First-principles data

crystal & space group & system & theory & remark & result \\
\hline
e + HfCl$_2$ → Cl + HfCl+ + 2e (dissociative ionization, gas phase) & - & - & CCSD(T)//ωB97X-D3(BJ) & not checked against measurements; spin-contaminated & thermochemical threshold at 0 K 12.23 eV \\
a-SiO$_2$ with a surface OH coverage of 4.1 per nm² & - & reaction Ru(chd)(CO)3 → Ru(chd)(CO)2* + CO (Ru(chd)(CO)3 = tricarbonyl(1,3-cyclohexadiene)ruthenium) at a full inhibitor layer of acetic acid (bound by AcOH + OH* → C2H3O2* + H2O; 3.4 per nm²), less one molecule per cell,, 1.45 nm² cell, gas at 10 Pa & transition-state theory on rev-vdW-DF2//r²SCAN+rVV10 & not checked against measurements; one patch of a glass that a learned potential made; the slab has a lower form; with estimated vibrations & Arrhenius activation energy E$_a$ with the adsorbed state as initial state, T = 250 °C 1.59 eV; log10 of the rate constant from the adsorbed state in s⁻¹ at 250 °C -1.1; decadic logarithm of the reverse reaction rate constant, k in s⁻¹, at 250 °C 11.5; Arrhenius desorption energy E$_{des}$ of the gaseous product, T = 250 °C 0.11 eV; log10[k$_{des}$(product) (s⁻¹)] at 250 °C 12.4; log10 of the reactive sticking coefficient at 250 °C -14.8 \\
amorphous InGaZnO4 of low density (5.24 g/cm³) & - & Zn atom (bonded to 4 O; to 5 O without the defect; 2.38 Å from the defect) at an O vacancy (charge +2; the missing O was bonded to 1 In, 1 Ga and 2 Zn; nearest metals In at 2.3 Å, Zn at 2.4 Å, Zn at 2.5 Å, Ga at 2.8 Å and Zn at 3.4 Å) & LAK on r²SCAN geometries & such values missed their lab check; a learned potential made the glass & electric quadrupole interaction constant C_Q(⁶⁷Zn) 10.7 MHz \\
Ir(111), with a quarter layer of O in fcc hollows (2×2) & - & B atom (in B2H4; bonded to 4 H and B) of reacted B2H6 (split into B2H4 (on Ir and O) and 2 × H (on Ir)), coverage 0.98 per nm² & r²SCAN ΔSCF on r²SCAN+rVV10 geometries & not checked against measurements; other products may be lower & binding-energy shift ΔE$_B$ of the B 1s level from that of B bound to 4 H and one B in gaseous B$_2$H$_6$ after addition of the adsorbate-free surface's work function φ -3.06 eV; B 1s XPS shift, initial-state part (ref. B bonded to 4 H and 1 B in B$_2$H$_6$ gas, Φ of adsorbate-free surface added) -0.44 eV; B 1s final-state shift vs. B bonded to 4 H and one B in gas-phase B$_2$H$_6$ after addition of the adsorbate-free substrate's work function -2.62 eV \\
the gas-phase reaction GeF(OH)3 → GeF(OH)2 + OH & - & - & a collision-limit estimate on ωB97M(2)//PBE0-D3(BJ) & not checked against measurements & upper bound on log10(k∞/s⁻¹) at 200 °C -30.8; upper bound on log10(k∞/s⁻¹) at 300 °C -22.3; upper bound on log10(k∞/s⁻¹) at 400 °C -16.4 \\
decomposition of surface-bound CH$_2$CHCHCH$_2$O to surface-bound CH$_2$CHCCH$_2$O and hydrogen adatom on Ru(10$\bar{1}$5) & - & - & harmonic transition-state theory on RPBE//rev-vdW-DF2 & - & log₁₀ of the forward rate constant k$_f$ (s⁻¹) at 200 °C 1.2; log₁₀ of the forward rate constant k$_f$ (s⁻¹) at 300 °C 3.2; log₁₀ of the forward rate constant k$_f$ (s⁻¹) at 400 °C 4.6; log10 of the reverse rate coefficient in s⁻¹ per surface site at 300 °C, for unit coverages of the reacting species 7.3 \\
ZnO:Na,Sc (4.17 and 4.17 cat%, respectively), layered hexagonal structure with the layers fixed flat & - & stress-free, one quasi-random Zn44Na2Sc2O48 cell & PBEsol & not checked against measurements & relative energy with respect to the wurtzite phase 94.0 meV per formula unit \\
an isolated pair of neutral He and Sb atoms & - & lowest electronic state found, head-on collision, by centre-of-mass energy & scalar-relativistic PBE0 & not checked against measurements & minimum interatomic separation R$_{min}$ in a collision at 1000 eV 0.2854 Å; minimum interatomic separation R$_{min}$ in a collision at 3000 eV 0.1624 Å \\
Si(100)-(2×1):H (one H on each dimer atom) after adsorbing 0.8 HCl per nm² & - & removal of one surface atom as SiH2(g), 1.18 nm² cell & HSE06//r²SCAN+rVV10 & not checked against measurements; a rebuilt layer, which a real surface needn't reach; an upper bound & lowest-energy removal cost among the sites examined, any ligands taken off the surface 4.62 eV \\
cobalt disilicide (CoSi$_2$) & No. 225 & free-standing 1.24 nm thick (100) film, 9 atomic layers, both faces Si-terminated, with 7.1 Cl atoms/nm² adsorbed in an ordered layer on the top face & PBEsol on rescaled r²SCAN geometries & this method missed its lab check on elements' work functions & (Φ$_{top}$ + Φ$_{bottom}$)/2 5.09 eV \\
C substituting for S in free-standing monolayer 2H-MoS$_2$ & - & - & r²SCAN+rVV10 & - & most stable charge state for E$_F$ at midgap 0.00 e \\
CO adsorbed on the bare (110) facet of Mo & - & coverage 0.89 per nm², intact & r²SCAN+rVV10 & - & shortest O_ads–Mo_surf bond distance 2.29 Å; shortest C_ads–Mo_surf bond distance 1.96 Å; maximum change in C–O bond length upon adsorption 0.141 Å \\
gaseous SnH2(NH3) & - & - & PBE0-D3(BJ) & - & dipole moment μ 4.60 D; highest occupied molecular orbital (HOMO) energy -5.60 eV; computed ΔE$_{HOMO}$-LUMO 4.38 eV; zero-point vibrational correction 130.8 kJ/mol; S°_298 298 J/(mol K); harmonic vibrational frequency of the most intense IR band 1680 cm⁻¹ \\
β-Si$_3$N$_4$(0001) with 6.0 OH/nm² and 6.0 NH/nm² & - & full inhibitor layer of butanal (bound by butanal + H* → C4H9O*), 1.50 nm² cell, 6.0 molecules per nm² & r²SCAN+rVV10 & this method missed its lab check on layers' densities and losses; the slab has a lower form; this layer may not form & average energy change of the reaction per molecule -0.73 eV; reaction energy of putting back the most weakly held molecule -0.49 eV \\
amorphous In-Ga-Zn-O (In:Ga:Zn = 1:1:2) & - & In atom (neighbours O at 2.14, 2.14, 2.21 and 2.27 Å; nearest metal In at 3.40 Å; 2.09 Å from the defect) with the most spin in its sphere at an O vacancy holding two H (charge +1; as H2; the missing O was bonded to 2 In and 2 Zn; nearest metals In at 2.1 Å, Zn at 2.3 Å, In at 2.6 Å, Zn at 3.0 Å and Ga at 3.4 Å) & LAK on r²SCAN geometries & not checked against measurements; a learned potential made the glass; it may ionize in a larger cell; the isotropic part lacks core polarization; this form is never the stable one in HSE06 & isotropic part of the ¹¹⁵In hyperfine tensor 5650 MHz; principal ¹¹⁵In hyperfine coupling constant of least magnitude 5558 MHz; intermediate-magnitude principal value of the ¹¹⁵In hyperfine tensor 5563 MHz; ¹¹⁵In A-tensor principal value (largest by absolute value) 5828 MHz \\
RhSi & Pnma & interstitial O, under 1 bar of O2, if no compound forms & r²SCAN+rVV10 on rescaled r²SCAN geometries & not checked against measurements & log10 of the equilibrium concentration of dissolved O in atoms per host atom at 100 °C -7.8; log10 of the equilibrium concentration of dissolved O in atoms per host atom at 400 °C -6.5; log10 of the equilibrium concentration of dissolved O in atoms per host atom at 800 °C -5.9 \\